Computed values

[DFT (r2SCAN)] LuRu3B [Pm-3m]: electronic density of states near the Fermi level (within about 0.2 eV) = 1.283 states/eV per atom
[GW (G₀W₀@HSE06)] AuBiS2 [R-3m]: theoretical min. direct gap = 2.325 eV
[DFT (PBEsol)] CaRhAl4Si2 [P4/mmm]: stiffness matrix element C33 = 175.2 GPa, stiffness matrix element C44 = 61.84 GPa, Poisson's ratio νH in the Hill approximation = 0.257, longitudinal sound velocity vl (polycrystalline) = 6.877 km s⁻¹, transverse wave speed cT in a polycrystalline solid = 3.931 km s⁻¹, Debye temperature (elastic) = 499.7 K
[hybrid DFT (HSE06)] Mg2LaTaSe6 [R-3]: theoretical energy gap = 1.23 eV